Within DD-RSH-CAM, V_O in α-niobium(IV) oxide (I4_1/a, #88) (site 16f at 0.12 0.01 0.26) (remark: further charges may be stable; The perfect crystal gains by a distortion that a defect or a carrier set off in another calculation, so it is probably unstable at 0 K, and these numbers are for the undistorted form) is found to have a transition level above valence band (-1/-2) of 1.38 eV and a transition level below conduction band (-1/-2) of 0.14 eV.

Within DD-RSH-CAM, Li on Sr's site in alpha-SrSiO3 (C2/c) (site 8f at 0.09 0.24 0.5) (remark: further charges may be stable) is found to have a transition level above valence band (0/-1) of 2.90 eV and a transition level below conduction band (0/-1) of 6.04 eV.

V_O in silver tantalate (R-3c, #167) was studied in DD-RSH-CAM (remark: further charges may be stable), where its transition level above valence band (+2/0) equals 3.33 eV and its transition level below conduction band (+2/0) equals 0.92 eV.

Within r2SCAN+rVV10 with HSE06 band edges, N on Te's site in CaTe2 (Pa-3) is found to have a transition level above valence band (+1/0) of 0.48 eV, a transition level below conduction band (+1/0) of 2.11 eV, a transition level above valence band (0/-1) of 0.85 eV and a transition level below conduction band (0/-1) of 1.74 eV.